## Ni$_{4}$FeYSe$_{8}$ in F-43m
DFT-PBE results
magnetization M: 0.05 μ_B/atom

## HgPdRbCsI$_{6}$ in P4/nmm
MACE-MPA-0 (machine-learned potential) results
largest normal-mode wavenumber at the simulation cell's Brillouin-zone center: 187.1 1/cm
relative energy vs. I-4m2 ordering: -0.250 meV/atom

## HgZnS2 in P3m1, +2% biaxial strain in the (11-20) plane, other dimensions held
DFT-PBE results
hole effective mass m$_{h}$* harmonically averaged over directions: 0.167 m0

## Mn3Co3Si2 in P-4m2
DFT-PBEsol results
mass density: 7.648 g/cm3
mean nearest-neighbour distance: 2.440 Å
lattice parameter along the a axis: 3.450 Å
unit-cell edge length c: 7.256 Å
⟨d⟩ from the Si site to its 12 NNs: 2.482 Å

## Ba2Sb2O5 in P21/c
SevenNet-l3i5 (machine-learned potential) results
B$_{0}$: 32 GPa

## AlAsO4 in I-4, -2% uniaxial strain along [001]
DFT-PBEsol results
static dielectric constant: 4.3

## NiFeB$_{2}$ in Amm2, -0.5% biaxial strain parallel to (001)
PW91 results
D(E) averaged from about 0.2 eV below to about 0.2 eV above E$_{F}$: 0.429 states/eV per atom
mean Fermi speed: 3.194 10⁵ m/s
spin polarisation in the vicinity of the Fermi level: 8.01 %
max. atomic spin moment m$_{s}$: 0.995 μB

## Zn$_{2}$Cd$_{2}$S$_{3}$Se in P3m1
DFT-PBE results
B$_{0}$: 57 GPa

## Zn$_{4}$Ni$_{3}$Pt in R3
DFT (r2SCAN) results
remark: doubtful: it includes the strain energy of another functional's geometry
formation energy from the elements: -0.20 eV atom⁻¹

## FeCo in Pm-3m
rSCAN results
magnetization M: 2.43 μ_B/atom
experiment: saturation moment per atom = 2.4 μB (nearly complete atomic order)

## TiHfS$_{2}$Se$_{2}$, isolated sheet
hybrid DFT (HSE06) results
computed lowest direct band-gap energy E$_{dir}$: 0.920 eV

## Hf3ZrS6Se2 in Cm
vdW-DF-C09 results
remark: doubtful: it includes the strain energy of another functional's geometry
formation energy from the elements: -1.78 eV atom⁻¹

## AlGa$_{5}$P$_{2}$As$_{4}$ in R3
DFT-PBEsol results
electron effective mass m*: 0.10 m0

## Cs4SeS4 in P-43m, +1.5% biaxial strain in the (111) plane
DFT-PBEsol results
static dielectric constant: 14.0

## TiAs in Fm-3m, -1.5% biaxial strain in the (001) plane
DFT (LDA) results
D(E) averaged from about 0.2 eV below to about 0.2 eV above E$_{F}$: 0.773 states/eV per atom
mean Fermi speed: 4.350 10⁵ m/s

## InAl2P3 in P3m1, +2% uniaxial strain along [1-100]
GW (G₀W₀@PBE) results
computed lowest direct band-gap energy E$_{dir}$: 2.292 eV

## Ga$_{4}$Hg$_{11}$P$_{4}$Cl$_{16}$ in C2/m, +1% axial strain in the [001] direction
DFT (LDA) results
elastic strain energy: 0.241 meV/atom
applied uniaxial stress (σ > 0 for tension): 0.233 GPa

## RuZrSr$_{2}$O$_{6}$ in I4/m
DFT (LDA) results
remark: doubtful: it includes the strain energy of another functional's geometry
formation energy from the elements: -2.94 eV atom⁻¹

## Sn3STe2 in P-3m1, on the lattice of Pb3STe2
SevenNet-l3i5 (machine-learned potential) results
B$_{0}$: 28 GPa

## Ir$_{3}$RuO$_{8}$ in R-3, (0001) in-plane biaxial strain of -2.4%, no out-of-plane cell relaxation
MACE-MPA-0 (machine-learned potential) results
elastic strain energy: 23.90 meV/atom
average in-plane normal stress (+ tensile, − compressive): -16.69 GPa

## Pb2SSe, sheet, +2% uniaxial strain along a shortest lattice vector
HSEsol results
computed band-gap energy: 1.53 eV

## PbGaAu$_{4}$ in R3, under 6 GPa
DFT-PBEsol results
volumetric change: -5.434 %

## InSc$_{2}$YN$_{4}$ in I-4m2, -3% axial strain in the [110] direction
DFT-PBEsol results
average lateral strain: 0.686 %

## B$_{4}$N$_{3}$P in Cm, -0.75% biaxial strain parallel to (001)
DFT-PBEsol results
atomic volume: 7.2 Å³ per atom